With LAK with a full core hole on r2SCAN geometries, we obtain for an O atom (of a hydroxyl; neighbours Ga at 1.85 Å (which has 4 O), Ga at 2.14 Å (5 O); H at 0.992 Å; 0.99 Å from the defect) at interstitial H (charge +1; as a hydroxyl; nearest metals Ga at 2.3 Å, Ga at 2.6 Å, In at 2.8 Å, In at 3.1 Å and In at 3.1 Å) in a-InGaZnO4 cooled at a rate of 3 × 10¹² K/s (remark: such values missed their lab check; a learned potential made the glass) an oxygen K-edge absorption threshold shift ΔE relative to the same atom in the absence of the defect of 1.40 eV and a change in oxygen K-edge X-ray absorption centroid energy from that of the same atom without the defect of 0.80 eV.